First-principles data

V_O–N complex near the m-HfO$_2$(001)/a-SiO$_2$ interface, distance to interface 2 = 0.5 Å, in m-HfO$_2$ by TASK (remark: one site in one model; the same calculation in HSE06 missed its lab check) -> E$_t$ − E$_V$ (0/-1, m-HfO$_2$) 1.52 eV